{"compound": "Ag₃Bi₃TiS₈", "space_group": "R3̄m", "method": "r2SCAN shifted to the HSE06 gap with spin–orbit coupling", "calculated absorption onset energy minus bandgap [eV]": 0.00, "direct absorption edge (α = 10 μm⁻¹) [eV]": 1.35, "589 nm absorption coefficient due to k-conserving transitions [per μm]": 29, "ideal solar conversion efficiency of a 0.5 micron thick PV cell without phonon-assisted absorption [%]": 32.8}
{"compound": "AlGePo", "space_group": "R-3m", "method": "r2SCAN+rVV10", "me* [m_0]": 0.07}
{"compound": "CoAu₂Zn₅", "space_group": "I4/mmm", "method": "r2SCAN", "average Co Bader charge [e]": -0.03, "average Au Bader charge [e]": -0.63, "average Zn Bader charge [e]": 0.26}
{"compound": "C₁₁H₁₁CdN₃O₈", "space_group": "P1̄", "method": "r2SCAN+rVV10", "ΔHf [eV/atom]": -0.49}
{"compound": "Ba₃MgPtO₆", "space_group": "R3̄c", "method": "r2SCAN", "ΔE(VB1–VB2) [eV]": 0.00}
{"compound": "Ni₂CoSbO₆", "space_group": "P1", "method": "r2SCAN+U", "EFG Vzz (Co) [×10²¹ V/m²]": 17.1, "EFG asymmetry parameter η at the Co site": 0.03, "magnitude of the Co quadrupole coupling constant [MHz]": 174, "highest Co NQR frequency [MHz]": 37.2, "EFG Vzz (Sb) [×10²¹ V/m²]": 5.91, "EFG asymmetry parameter η at the Sb site": 0.24}
{"compound": "CrB₂", "space_group": "P6₃/mmc", "method": "r2SCAN", "unscreened plasma energy of the conduction electrons [eV]": 3.84, "solar energy absorption of an opaque layer [%]": 48, "luminous transmittance of a 10 nm thick film [%]": 27, "average imaginary part of the interband relative permittivity (800–2500 nm)": 34}
{"compound": "KNpO2(NO3)3", "space_group": "C2/c", "method": "r2SCAN", "me* (DOS) [m_0]": 27, "NC (300 K) [cm^-3]": 3.6e+21, "separation between the lowest conduction band and the next one of the same spin [eV]": 0.00, "absolute energy difference between the majority- and minority-spin conduction band edges [eV]": 0.50, "valence-band density-of-states effective mass [m_0]": 27, "effective DOS Nv (T = 300 K) [cm^-3]": 3.5e+21}
{"compound": "Na₃Bi₂InS₆", "space_group": "C2/m", "method": "r2SCAN", "occupation n_6s per Bi atom": 2.0, "normalized first moment of the occupied Bi 6s projected density of states about the VBM [eV]": -9.63, "occupation n_6p per Bi atom": 2.1, "occupation n_5s per In atom": 0.9, "normalized first moment of the occupied In 5s projected density of states about the VBM [eV]": -5.92, "occupation n_5p per In atom": 1.6}
{"compound": "KNaWBr₆", "space_group": "P3̄1c", "method": "r2SCAN+U+rVV10", "average volume per atom [Å3/atom]": 32.9}
{"compound": "Ca3PdAs2", "space_group": "Pnma", "method": "r2SCAN", "energy above the hull (EAH) [meV per atom]": 0.0, "cohesive energy Ec [eV/atom]": 3.90, "density [g/cm^3]": 4.32}
{"compound": "La₃NpO₄Cl₄", "space_group": "P4mm", "method": "r2SCAN", "total magnetic moment per atom [μB per atom]": 0.33}
{"compound": "KTlGeS₃", "space_group": "C2/m", "method": "r2SCAN+rVV10", "ΔE(VB1–VB2) [eV]": 0.18}
{"compound": "Y₅Co₂Cu", "space_group": "I4/mcm", "method": "r2SCAN", "magnitude of the Cu quadrupole coupling constant [MHz]": 5.49, "highest Cu NQR frequency [MHz]": 2.76}
{"compound": "Zr2BiP", "space_group": "P63/mmc", "method": "r2SCAN", "occupation n_4d per Zr atom": 3.2, "Zr 4d-band center vs. EF (occupied states) [eV]": -2.53, "occupation n_6s per Bi atom": 1.6, "Bi 6s-band center vs. EF (occupied states) [eV]": -11.07, "occupation n_6p per Bi atom": 3.6, "Bi 6p-band center vs. EF (occupied states) [eV]": -2.66}
{"compound": "C₇H₁₂N₂O₂", "space_group": "P1̄", "method": "r2SCAN+rVV10", "hole effective mass along [11̄1̄] [m_0]": 1.1, "hole effective mass along a direction 18° from [011̄] [m_0]": 3.7, "effective mass of holes at 26° to the bc-plane normal [m_0]": 46}
{"compound": "Rb₃AuH₆", "space_group": "I4/mmm", "method": "r2SCAN", "me* (DOS) [m_0]": 0.49, "NC (300 K) [cm^-3]": 8.6e+18, "energy separation to the next conduction band [eV]": 1.62, "effective hole mass [m_0]": 1.0, "valence-band density-of-states effective mass [m_0]": 1.6, "effective DOS Nv (T = 300 K) [cm^-3]": 4.9e+19}
{"compound": "NbV₂C", "space_group": "Cmcm", "method": "r2SCAN", "occupation n_4d per Nb atom": 4.2, "Nb 4d-band center vs. EF (occupied states) [eV]": -2.34, "occupation n_3d per V atom": 3.9, "V 3d-band center vs. EF (occupied states) [eV]": -1.88, "occupation n_2p per C atom": 3.4, "C 2p-band center vs. EF (occupied states) [eV]": -4.20}
{"compound": "CsLiPuO₃", "space_group": "P2₁/m", "method": "r2SCAN", "total magnetic moment per atom [μB per atom]": 0.67}
{"compound": "ErRh₂B₂C", "space_group": "I4/mmm", "method": "r2SCAN", "average Er Bader charge [e]": 1.87, "average Rh Bader charge [e]": -0.50, "average B Bader charge [e]": 0.78, "average C Bader charge [e]": -2.43}
{"compound": "CuRhTe₄", "space_group": "P2/m", "method": "r2SCAN+rVV10", "ħω_p [eV]": 2.77, "vF,rms [×10⁵ m/s]": 4.66, "λ × ρ0 [×10⁻¹⁶ Ω m²]": 31.5, "minimum unscreened plasma frequency [eV]": 1.83, "largest principal value of ωp [eV]": 3.25, "ρ × λ (best axis) [×10⁻¹⁶ Ω m²]": 25.0}
{"compound": "Re₃P₄", "space_group": "C2/m", "method": "r2SCAN", "ħω_p [eV]": 3.44, "vF,rms [×10⁵ m/s]": 4.33, "λ × ρ0 [×10⁻¹⁶ Ω m²]": 19.3, "minimum unscreened plasma frequency [eV]": 2.36, "largest principal value of ωp [eV]": 4.73, "ρ × λ (best axis) [×10⁻¹⁶ Ω m²]": 11.5}
{"compound": "CaMgGa₃", "space_group": "Cmcm", "method": "r2SCAN", "average volume per atom [Å3/atom]": 21.6}
{"compound": "Mg₂GaAl", "space_group": "P4/mmm", "method": "r2SCAN", "bulk resistivity times mean free path along the axis where the product is largest [×10⁻¹⁶ Ω m²]": 8.85}
{"compound": "SrNiSb", "space_group": "P6̄m2", "method": "r2SCAN+rVV10", "average Sr Bader charge [e]": 1.40, "average Ni Bader charge [e]": -0.51, "average Sb Bader charge [e]": -0.89}
{"compound": "Ca2Mg(AsO4)2·2H2O", "space_group": "P21/c", "method": "r2SCAN", "effective electron mass at 2° to the [101] direction [m_0]": 0.47, "effective electron mass at 3° to the [101̄] direction [m_0]": 0.48, "electron effective mass me* along the b direction [m_0]": 0.50}
{"compound": "Ti₄Ta₂Ge₅", "space_group": "Ibam", "method": "r2SCAN", "real dielectric function ε1(633 nm)": 6.5, "ε″(633 nm)": 23}
{"compound": "PdPtAgGa", "space_group": "P4mm", "method": "r2SCAN", "shear modulus G [GPa]": 51.5, "Young's modulus (Y) [GPa]": 140, "transverse contraction ratio": 0.35, "density [g/cm^3]": 13, "B [GPa]": 160, "universal anisotropy": 0.32}
{"compound": "Co₆Zn₂CN", "space_group": "P4/mmm", "method": "r2SCAN", "elastic constant C11 [GPa]": 414, "elastic constant C12 [GPa]": 126, "elastic constant C13 [GPa]": 125, "elastic constant C33 [GPa]": 408, "elastic constant C44 [GPa]": 79.3, "elastic constant C66 [GPa]": 83.6}
{"compound": "Sc2Pd2Al3", "space_group": "C2/m", "method": "r2SCAN", "ε2^inter(3 eV)": 9.0, "ε2^inter(5 eV)": 9.3}
{"compound": "C₂₄H₂₀CuN₁₄O₆", "space_group": "P1̄", "method": "HSE06", "magnitude of the largest Cu magnetic moment within atomic spheres [μB]": 0.73}
{"compound": "Li₇SbO₆", "space_group": "P1", "method": "r2SCAN shifted to the HSE06 gap", "refractive index in the long-wavelength limit": 1.71, "electronic dielectric constant": 2.91, "refractive index at a wavelength of 589 nm": 1.73, "static electronic birefringence": 0.012, "birefringence at a wavelength of 589 nm": 0.013, "constringence": 52}